Crystal & Symmetry & Functional & Result \\
\hline
KMnSbI₆ & P312, No. 149 & r2SCAN+U+rVV10 shifted to the HSE06 gap & refractive index at 589 nm (across c) 2.55; refractive index at 589 nm (along c) 2.42 \\
Na6CdO4 & P42/nmc & r2SCAN & nearest neighbours (Cd–O) 2.24 Å; nearest neighbours (Na–O) 2.25 Å \\
MgAl₂S₄ & I4̄, No. 82 & r2SCAN & nearest neighbours (Al–S) 2.26 Å; nearest neighbours (Mg–S) 2.46 Å \\
Cs2PuBr6 & Fm-3m & HSE06 & calculated least direct gap 2.39 eV \\
Y6Pd5Sn & Cmmm & r2SCAN & field gradient Vzz (Sn) 3.75 ×10²¹ V/m²; field gradient's asymmetry (Sn) 0.99 \\
Sr₂AgZn₄Si₃ & P4̄m2, No. 115 & r2SCAN & interband ε2 (3 eV) 18; interband ε2 (5 eV) 6.6 \\
NiBO₃ & R3̄c, No. 167 & r2SCAN+U & nearest neighbours (B–O) 1.37 Å; nearest neighbours (Ni–O) 1.98 Å \\
CaAu₂ZnGa & I4̄m2, No. 119 & r2SCAN & electrons per atom (filled shells, Au 5d) 9.7; band centre from the Fermi level (filled shells, Au 5d) -5.10 eV; electrons per atom (filled shells, Zn 3d) 10; band centre from the Fermi level (filled shells, Zn 3d) -7.66 eV; electrons per atom (filled shells, Ga 4s) 1.6; band centre from the Fermi level (filled shells, Ga 4s) -6.36 eV \\